Within HSE06, hafnon (HfSiO4) is found to have a largest principal value of the lattice thermal conductivity tensor at room temperature (HSE06, phonon BTE) of 22.21 W m⁻¹ K⁻¹.